Computed values

Formula  Space group  System  Functional  Result
Si3N4  -  primary knock-on nitrogen atom, one simulation in a 182-atom β-Si3N4 cell at 0 K, 20.6 eV transferred to an atom outside the threefold axes with 3 bonds to Si, momentum directed along [0.1 -0.05 -0.05 1], 38° from the direction of a bonded neighbour, Si atom at forward distance 1.4 Å and lateral offset 1.1 Å  r2SCAN molecular dynamics  excess potential energy over the defect-free crystal at t = 292.77 fs 13.55 eV
C  Fd-3m  primary knock-on carbon atom, single 46.9 eV recoil along [0.69 1 -0.38] in a 184-atom cell at 0 K, 4-fold C coordination, launched 54° from the vector to a bonded neighbour, initial line of flight passing 0.8 Å from the C atom 4.3 Å ahead  r2SCAN molecular dynamics  excess potential energy over the defect-free crystal at t = 2.46 fs 6.97 eV; excess potential energy over the defect-free crystal at t = 3.31 fs 10.25 eV; excess potential energy over the defect-free crystal at t = 5.11 fs 16.09 eV; excess potential energy over the defect-free crystal at t = 7.08 fs 23.02 eV; excess potential energy over the defect-free crystal at t = 10.61 fs 27.84 eV; excess potential energy over the defect-free crystal at t = 16.54 fs 29.06 eV